Computed values

- Pd2Si [P-62m], Li migration by the vacancy mechanism, on Pd's site, paired with a vacancy of Pd: r²SCAN (remark: this method missed its lab check; the whole cell distorts, so it may depend on the cell's size) diffusion activation energy at constant vacancy concentration 1.12 eV
- dissociation of adsorbed CH₂C into adsorbed CHC and H on the C-covered, Al-terminated Al₃Ti(110) surface (10.7 C nm⁻²), periodic surface cell of 1.4 square nanometres: r2SCAN+rVV10//rev-vdW-DF2 (remark: the same calculation in rev-vdW-DF2 missed its lab check on clean surfaces' barriers; the surface itself rearranges; the layer rearranges into a higher form than its reference, and a lower one may exist; the layer rearranges into a lower form than its reference; the layer has a lower arrangement that the search missed; counts from the reactant's rearranged layer; may include a further rebuilding of the surface) activation barrier for the back reaction starting from separately adsorbed products 1.00 eV
- ordered In₀.₁₂₅Al₀.₈₇₅N [Cm, no. 8], Pt substitutional on Al (PtAl), ordered compound, not a random alloy, Wyckoff site 2a, 4 × N at d_avg = 1.91 Å: DD-RSH-CAM (remark: spin-orbit coupling matters here, and is left out; less sure for a partly filled d or f shell) (-/2-) double acceptor level above the valence band 3.76 eV, (-/2-) double acceptor level below the conduction band 1.45 eV, (2-/3-) triple acceptor level above the valence band 4.61 eV, (2-/3-) triple acceptor level below the conduction band 0.61 eV
- H-terminated Ge(111) (one H per surface Ge atom), etch step (*Ge)3GeH + MeOH(g) → (*Ge)3Ge(OCH3) + H2(g) (MeOH replacing H), lateral cell size: 1.25 nm²: transition-state theory on HSE06-D3(BJ)//r2SCAN+rVV10 (remark: r2SCAN+rVV10 missed its lab check on barriers) log10 of the forward rate per vacant site (s⁻¹) from the gas at a reactant partial pressure of 1 Torr and 25 °C -22.9, log10 of the forward rate per vacant site (s⁻¹) from the gas at a reactant partial pressure of 1 Torr and 250 °C -12.3, log10 of the forward rate per vacant site (s⁻¹) from the gas at a reactant partial pressure of 1 Torr and 600 °C -6.4, log₁₀ of the surface reaction rate constant k (s⁻¹) from the adsorbed state at 25 °C -15.9, log₁₀ of the surface reaction rate constant k (s⁻¹) from the adsorbed state at 250 °C -4.2
- hydroxylated m-ZrO₂(-111) at a bridging OH coverage of 4.5 nm⁻², surface O atom (bonded to H and Zr; accepting an H bond from N, accepting an H bond from O; 0.4 Å above the adsorbate-free surface's top heavy atom) beside intact adsorbed NH3, adsorption density 0.75 nm⁻²: r2SCAN ΔSCF on r2SCAN+rVV10 geometries (remark: its lab check passed, but had no case like this; a bond of the surface opens) EB(O 1s) (adsorbate-free surface E_vac = 0, calibrated to one experimental line) 535.49 eV, ΔBE(O 1s) vs. the substrate peak 0.83 eV, O 1s CLS in the initial-state approximation, relative to the substrate peak -0.22 eV, final-state contribution to the O 1s core-level shift relative to the substrate peak 1.05 eV
- H interstitial near the amorphous Al₂O₃/amorphous Si₃N₄ interface, depth of 2.4 Å in amorphous Si₃N₄ from interface 2, 1 N neighbor(s) in charge state +1, 1 Si neighbor(s) in charge state -1: HSE06 (remark: one site in one model; not converged with the cell's size; its depth differs with its charge; this method missed its lab check) U_eff (q = 0) -3.83 eV
- amorphous indium zinc oxide with an atomic In:Zn ratio of 1:3, In atom (bonded to 5 O; 3.29 Å from the defect) at interstitial H (charge +1; as a hydroxyl; nearest metals Zn at 2.3 Å, Zn at 2.4 Å, In at 2.7 Å, Zn at 2.9 Å and Zn at 3.2 Å): HSE06 on r2SCAN geometries (remark: such values missed their lab check, which had only other elements; a learned potential made the glass; includes a lasting rearrangement of the glass) C_Q(¹¹⁵In) -280 MHz
- the aqueous cleavage of the Zr-O bond of ZrF3-OSi(OH)3 (a cluster model of a silicate of Zr) by OH⁻, 3 further explicit waters, etchant at 1 mol/L, hydrolysis: r2SCAN-D4/SMD//B3LYP-D4 (remark: this method missed its lab check; the change with temperature is unreliable; the metal has fewer neighbors than in many solids, so may react far more easily than its film; the metal may hold too few waters; ωB97M-V's barriers on metals are below measured ones; forms with a further bridge, which can be much lower, were left out) common logarithm of the transition-state theory (TST) rate per bond per second in 1 molar etchant at 80 °C 6.8
- cluster of 5 magnesium atoms on an octahedrally coordinated (1T) HfS₂ monolayer, most stable isomer lying flat on the surface: r2SCAN+rVV10 (remark: the flat form isn't level) min. d(Mg–Mg), intracluster 2.87 Å, minimum distance to surface S atoms 2.46 Å, sum of the Hirshfeld spin moments of the cluster atoms 0.0 μB, adhesion energy relative to the free cluster frozen in its supported geometry (positive = bound) 5.80 eV
- nickel disilicide [Fm-3m, no. 225], Rh substitutional on Ni (RhNi), rich limits from the elemental reference phases or the onset of spontaneous vacancy formation, neglecting secondary compound phases: r²SCAN (remark: not checked against measurements) Rh impurity formation energy in the Ni-rich limit, referenced to bulk Rh -1.44 eV, Rh impurity formation energy in the Si-rich limit, referenced to bulk Rh -1.78 eV
- zirconium disilicide [Cmcm, no. 63], Hf diffusion by exchange with a vacancy, Zr-site substitution with a V_Zr partner, c < a < b setting: PBEsol on r2SCAN geometries (remark: not checked against measurements) solute–vacancy binding enthalpy at 0 K (positive when the pair is bound) 0.04 eV
- substitutional Ir at a site 4.6 Å below the W(100) surface: RPBE on rescaled rev-vdW-DF2 geometries (remark: the same calculation in rev-vdW-DF2 missed its lab check on pure metals) substitutional energy of Ir at the W site (μ_Ir and μ_W from the pure solids) 0.50 eV
- p(2×2)-O on Ru(0001) at a quarter monolayer in hcp hollows, band of the rock of CH3 bonded to three Ru (the lower in wavenumber of 2 such; one mode per cell) at the reacting site after the step AlMe3 → AlMe2* + Me*, slab model with a cell area of 1.0 nm²: rev-vdW-DF2 (remark: such values missed their lab check in r2SCAN+rVV10; the product may have lower forms) ω_harm 591 cm^-1
- NaCl-type BaO with 1 Mg substituted for Ba per 16 formula units, fully optimized at 0 GPa: LDA (remark: not checked against measurements) excess energy relative to 0.937 rock-salt BaO and 0.063 rock-salt MgO 96.4 meV per formula unit
- bare (111)-oriented Rh, band of the bend of CH bonded to two C and Ru (mixed with the C-C stretch of CH bonded to two C and Ru; the 4th highest in wavenumber of 6 such; 2 modes per cell) at the reacting site after the step RuCp2 → Ru(C5H5)* + C5H5*, slab model with a cell area of 1.0 nm²: r2SCAN+rVV10 (remark: the product may have lower forms) contribution of the assigned motion to the band 55 %
- free-standing (001) slab of monoclinic (P21/c) HfO₂ with 6 cation layers, 2×1 cell, bare, 1 Y_Hf + 1 H_i per 53 Å² cell, dopants in the second cation layer: r2SCAN on r2SCAN+rVV10 geometries (remark: not checked against measurements; includes a move of the H to the surface) solution energy for uptake of bixbyite Y₂O₃ and H₂O and release of monoclinic HfO₂ -0.778 eV per Y, change in vacuum-level discontinuity on dopant incorporation (surface near the dopants minus remote surface) -1.02 eV
- cubic La2O3 [Ia-3], Pb on La's site, on the 8a site with 6 O neighbours at a mean 2.45 Å: HSE06 minimum Pb–O interatomic distance in charge state +1 2.25 Å, off-center displacement of Pb (charge state +1) 0.00 Å, minimum Pb–O interatomic distance in charge state -2 2.54 Å, off-center displacement of Pb (charge state -2) 0.44 Å, minimum Pb–O interatomic distance in charge state -3 2.53 Å, off-center displacement of Pb (charge state -3) 0.77 Å
- amorphous mixed oxide of indium, gallium and zinc in the atomic proportions 2:1:3, O atom (bonded to 1 In and 2 Ga; 3.99 Å from the defect) at an O vacancy holding one H (charge -1; as H on metal; the missing O was bonded to 1 In and 3 Zn; nearest metals In at 1.6 Å, Zn at 2.0 Å, Zn at 2.0 Å, Zn at 2.2 Å and Zn at 3.1 Å): LAK on r2SCAN geometries (remark: such values missed their lab check; a learned potential made the glass; it may ionize in a larger cell; metals trap two of the electrons, and in HSE06 such forms are almost never as stable as charge +1) nuclear quadrupole coupling constant C_Q of ¹⁷O 4.53 MHz
- amorphous gallium zinc oxide with an atomic Ga:Zn ratio of 5:1, O atom (bonded to 2 Ga and 2 Zn at 1.82 to 2.29 Å), defect-free, melt-quenched sample 3: HSE06 on r2SCAN geometries (remark: such values missed their lab check; a learned potential made the glass; the sign means little, as η is near 1) nuclear quadrupole coupling constant C_Q of ¹⁷O -3.49 MHz
- vanadium nitride [P-6m2, no. 187], Ir substitutional on vanadium (Ir(V)): optB86b-vdW on r2SCAN geometries (remark: not checked against measurements) heat of solution of iridium (references: bulk Ir and bulk V) 5.05 eV
- gaseous HfCp2(OMe), name: bis(cyclopentadienyl)(methoxo)hafnium: binary-encounter-Bethe (BEB) theory on G0W0 levels//ωB97X-D3(BJ) (remark: not checked against measurements) electron-impact total ionization cross section (TICS) at 8 eV 0.822 Å², electron-impact total ionization cross section (TICS) at 10 eV 2.13 Å², electron-impact total ionization cross section (TICS) at 12 eV 4.27 Å², electron-impact total ionization cross section (TICS) at 15 eV 8.13 Å², electron-impact total ionization cross section (TICS) at 20 eV 15.4 Å², electron-impact total ionization cross section (TICS) at 30 eV 25.7 Å²
- amorphous Ga-Zn oxide (Ga:Zn = 1:2), O atom (bonded to 1 Ga and 3 Zn at 1.86 to 2.05 Å), defect-free, quenched sample 6: r²SCAN (remark: such values missed their lab check; a learned potential made the glass) nuclear quadrupole coupling constant C_Q of ¹⁷O -3.14 MHz, quadrupolar asymmetry parameter ηQ 0.32
- F on O's site in amorphous In-Ga oxide (In:Ga = 3:1), at an O site originally bonded to Ga at 1.82 Å, In at 2.23 Å, In at 2.24 Å, Fermi level at the conduction band minimum, against ½F2 and ½O2: HISS (remark: a learned potential made the glass; not checked against measurements; one site in one model) energy of formation for charge state +1 -1.17 eV
- the aqueous half-reaction [As(C6H4O2)(OH)4]⁻ + 2 e⁻ ⇌ [AsO2(C6H4O2)]³⁻ + 2 H2O, ligand, in any protonation state: catecholate: ωB97M-V/SMD//B3LYP-D4 with no outer waters and a literature proton hydration energy (remark: this method missed its lab check; the method's mean absolute error on like measurements is 0.49 V) standard reduction potential E° versus the standard hydrogen electrode -0.79 V